Computed values

According to HSE06 with spin-orbit coupling, Bi2 Sr1 Te4 (space group R-3m, No. 166) has an E_g (HSE06+SOC) of 0.10 eV and an E_inv (HSE06, negative for inverted bands) of -0.27 eV.

At the HSE06 with spin-orbit coupling level, HgBi2P2 (space group C2/m) shows an E_g (HSE06+SOC) of 0.00 eV and an E_inv (HSE06, negative for inverted bands) of -0.18 eV.

At the HSE06 with spin-orbit coupling level, CsAg2Bi (space group R-3m) shows an E_g (HSE06+SOC) of 0.00 eV and a topological bandgap E_g,topo (HSE06) of 0.00 eV.

At the HSE06 with spin-orbit coupling level, Ba1 Ge1 Mg1 (space group P4/nmm, No. 129) shows an E_g (HSE06+SOC) of 0.00 eV and an E_inv (HSE06, negative for inverted bands) of -0.37 eV.

At the HSE06 with spin-orbit coupling level, Cl1 Pb2 Sb1 (space group R-3m, No. 166) shows an E_g (HSE06+SOC) of 0.00 eV and a topological bandgap E_g,topo (HSE06) of 0.00 eV.

According to HSE06 with spin-orbit coupling, rock-salt SnSe (space group Fm-3m) has an E_g (HSE06+SOC) of 0.20 eV, an E_inv (HSE06, negative for inverted bands) of -0.56 eV and a topological bandgap E_g,topo (HSE06) of 0.00 eV.

According to HSE06 with spin-orbit coupling, Mo2 S6 Sb1 Ta1 (space group C2/m, No. 12) has an E_g (HSE06+SOC) of 0.27 eV and a topological bandgap E_g,topo (HSE06) of 0.27 eV.

According to HSE06 with spin-orbit coupling, Ge1 Hf1 Pt1 (space group Pnma, No. 62) has an E_g (HSE06+SOC) of 0.00 eV, an E_inv (HSE06, negative for inverted bands) of -2.42 eV and a topological bandgap E_g,topo (HSE06) of 0.00 eV.

According to HSE06 with spin-orbit coupling, Bi4 S1 Te2 (space group R-3m, No. 166) has an E_g (HSE06+SOC) of 0.00 eV.

According to HSE06 with spin-orbit coupling, Bi1 F1 I2 La1 (space group P-3m1, No. 164) has an E_g (HSE06+SOC) of 0.48 eV and a topological bandgap E_g,topo (HSE06) of 0.48 eV.

At the HSE06 with spin-orbit coupling level, I8 Pd1 Pt1 (space group Cmmm, No. 65) shows an E_g (HSE06+SOC) of 0.00 eV, an E_inv (HSE06, negative for inverted bands) of 0.09 eV and a topological bandgap E_g,topo (HSE06) of 0.00 eV.

At the HSE06 with spin-orbit coupling level, Hg1 Rb1 Sb1 (space group P63/mmc, No. 194) shows an E_g (HSE06+SOC) of 0.32 eV and a topological bandgap E_g,topo (HSE06) of 0.32 eV.